Simulation summary

| Formula | Case | Theory | Remark | Result |
|---|---|---|---|---|
| surface reaction SiHF<sub>2</sub>_ads → SiF<sub>2</sub>_ads + H_ads on tetragonal MoSi<sub>2</sub>(110) terminated by both Mo and Si atoms | - | rev-vdW-DF2 | not checked against measurements | ΔE<sub>rxn</sub> (species adsorbed separately) 0.03 eV |
| hydroxylated (101) face of α-cristobalite SiO<sub>2</sub> with 4.9 OH nm⁻² present as single silanols | band of the bend of OH bonded to Hf and Si (mixed with the Si-O stretch of OH bonded to Si; bend of OH bonded to Si; the higher in wavenumber of 2 such; 2 modes per cell) at the reacting site before the step Hf-O-H* + TiCl4 → Hf-O-TiCl3* + HCl (earlier: HfCl4 binds at O-H and loses Cl as HCl, then H2O replaces the grafted group's Cl with OH, releasing HCl (three times)), 1.6 nm² surface cell | rev-vdW-DF2 | such values missed their lab check in r2SCAN+rVV10 | harmonic vibrational frequency (intensity-weighted average) 980 cm^-1 |
| bare β-Si<sub>3</sub>N<sub>4</sub> (0001) surface | surface Si atom (bonded to 3 N, and to C of the adsorbate; 0.2 Å below the adsorbate-free surface's top heavy atom) beside intact adsorbed dicobalt hexacarbonyl tert-butylacetylene, surface coverage 0.67 nm⁻² | r2SCAN on r2SCAN+rVV10 geometries | the surface is metastable, as it has a lower form; partly dissociated, with a bond stretched by over 18%; at best metastable, as a reacted form is lower; a bond of the surface opens | atoms-in-molecules (AIM) charge on Si in the ground state 2.97 e; Bader charge of Si with the core hole (hole charge included) 2.62 e |
| InP (indium phosphide) | Se-vacancy pair (Se<sub>P</sub>–V<sub>P</sub>), charge +1, spin 1/2, about C1 symmetry, nucleus: In with 2 P at 2.62 to 2.70 Å, 1 Se at 3.10 Å and 2 In at 3.14 to 3.29 Å, 3.14 Å from the atom with the most spin | DD-PBE0 on HSE06 geometries | this charge is never the stable one | atomic spin population (Voronoi partitioning) 0.132 electrons |